DFT results

1. orthorhombic Fr4Au4SeS3 (space group Imm2): DFT-r2SCAN mean bond length at the S site for 2-fold coordination 2.320 Å
2. rhombohedral HfZrRh2P2 (space group R3m): PET-MAD-S 1.6+D3(BJ) (machine-learned potential) enthalpy of formation -1.1 eV atom⁻¹
3. tetragonal K3NaSe2 (space group P-4m2), at the lattice parameters of K3NaTe2: DFT-HSE06 calculated energy band gap 2.5 eV
4. monoclinic Cs2KInBr4 (space group P2/m): DFT (LDA) conduction-band effective mass 0.57 m_e
5. orthorhombic BaAg2ZnSn (space group Imm2): r²SCAN-L (remark: doubtful: it includes the strain energy of another functional's geometry) enthalpy of formation -0.3 eV atom⁻¹
6. hexagonal NbNiSn (space group P6_3/mmc): PET-OMat-S (machine-learned potential) K_0 151 GPa
7. trigonal In3AlAs4 (space group P3m1), at the lattice parameters of In3AlP4: DFT (LDA) calculated energy band gap 0.6 eV
8. monoclinic CdN6 (space group C2), +2.4% [100] uniaxial strain: DFT-r2SCAN lowest q = 0 optical phonon frequency ν_opt (minus sign if imaginary) 51.59 cm^-1, mean high-frequency relative permittivity 3.294, static refractive index n(0) averaged over directions 1.815
9. orthorhombic InAl2P3 (space group Immm), at the lattice parameters of GaAl2P3: r²SCAN+rVV10 electronic DOS in a window of about ±0.2 eV centered on the Fermi energy 0.357 states/eV per atom
10. monoclinic Au2Al2SSe3 (space group C2): rSCAN cell volume per atom 23 Å^3/atom
11. orthorhombic Pt3In (space group Cmmm): DFT-PBEsol enthalpy of formation -0.3 eV atom⁻¹
12. trigonal HfSnPtSe6 (space group P312): r²SCAN+rVV10 density 7.044 g/cm^3, mean nearest-neighbour distance 2.570 Å, cell length a 6.469 Å, lattice parameter c 6.284 Å, mean bond length at the Se site for 3-fold coordination 2.640 Å
13. orthorhombic CaAlGa2 (space group Cmcm): r²SCAN+rVV10 enthalpy of formation -0.4 eV atom⁻¹
14. Ga2Te5 (space group I4/m), +2.4% biaxial strain in the (001) plane: DFT-PBEsol (remark: without LO-TO splitting) highest phonon wavenumber at q = 0 (without LO–TO splitting) 231 cm^-1
15. cubic Y3ScO (space group Pm-3m): DFT (LDA) enthalpy of formation -1.3 eV atom⁻¹
16. tetragonal TiIrCoGe (space group I-4m2), +1% [001] uniaxial strain: SG4 lowest q = 0 optical phonon frequency ν_opt (minus sign if imaginary) 122.3 cm^-1
17. rhombohedral MgPb3SnTe5 (space group R3m): PET-OMAD-S (machine-learned potential) enthalpy of formation -0.4 eV atom⁻¹
18. NaLuRuH6 (space group F-43m), +6.75% shear strain between [110] and [001]: SCAN calculated energy band gap 3.2 eV
19. monoclinic Mg3ZnSi2O8 (space group Cm), +1% [001] uniaxial strain: DFT-PBEsol lowest q = 0 optical phonon frequency ν_opt (minus sign if imaginary) 72.71 cm^-1
20. Na2LiTaS4 (space group P-42m): DSH+SOC calculated energy band gap 6.3 eV
21. tetragonal Zr4AgZn3 (space group P4/mmm): DFT-r2SCAN electronic DOS in a window of about ±0.2 eV centered on the Fermi energy 0.501 states/eV per atom
22. WNb2Mo5 (space group I4/mmm): DFT-PBEsol C33 463.9 GPa, C44 93.52 GPa, Poisson's ratio ν_H in the Hill approximation 0.309, polycrystalline longitudinal sound velocity 6.089 km s⁻¹, polycrystalline transverse sound velocity 3.199 km s⁻¹, θ_D from the mean sound velocity 424.0 K
23. RaSe2 (space group C2/c), on the lattice of RaS2: DFT-PBEsol (remark: doubtful) mean high-frequency relative permittivity 12.99, static refractive index n(0) averaged over directions 3.604
24. monoclinic SiSSe (space group C2/m), under an applied pressure of 1 GPa: PET-OMat-S+D3(BJ) (machine-learned potential) lowest q = 0 optical phonon frequency ν_opt (minus sign if imaginary) 86.59 cm^-1
25. monoclinic HfTa4 (space group C2/m): DFT-r2SCAN (remark: without LO-TO splitting) highest phonon wavenumber at q = 0 (without LO–TO splitting) 140 cm^-1
26. orthorhombic Hf3ZrN4 (space group Pmmm): DFT-PBEsol lowest q = 0 optical phonon frequency ν_opt (minus sign if imaginary) 109.9 cm^-1, electron-phonon mass enhancement parameter λ 0.687, electron mean free path (EMFP) at 300 K 6.028 nm
27. tetragonal Ti2Pt2GaSb (space group I-42d): DFT-PBEsol (remark: doubtful) mean high-frequency relative permittivity 20.24, average κ_L at 300 K 15.90 W m⁻¹ K⁻¹, lattice thermal conductivity perpendicular to the c axis at 300 K 16.24 W m⁻¹ K⁻¹, c-axis lattice thermal conductivity at 300 K 15.22 W m⁻¹ K⁻¹, mean phonon thermal conductivity κ_ph at 300 K, excluding phonon-isotope scattering 16.07 W m⁻¹ K⁻¹, static refractive index n(0) averaged over directions 4.499
28. orthorhombic Ga2SeTe2 (space group Imm2), under an applied pressure of 4 GPa: DFT (LDA) cell volume per atom 26 Å^3/atom
29. PtTe2 (space group P-3m1): vdW-DF3-opt2 electronic DOS in a window of about ±0.2 eV centered on the Fermi energy 0.425 states/eV per atom, average electron speed at the Fermi level 5.549 10⁵ m/s
30. cubic BaF2, under biaxial strain of +1.6% in the (110) plane, other dimensions fixed: DFT-r2SCAN mean nearest-neighbour distance 2.699 Å, d_min(Ba–first shell) 2.699 Å, distance from Ba to its farthest first-shell neighbor 2.716 Å
31. orthorhombic V5Pb (space group Cmmm): DFT-HSE06 enthalpy of formation 0.1 eV atom⁻¹
32. monoclinic Cu2CdGeSeTe3 (space group Cm), +0.75% (001) biaxial strain: MACE-MPA-0 (machine-learned potential) (remark: without LO-TO splitting) highest phonon wavenumber at q = 0 (without LO–TO splitting) 208 cm^-1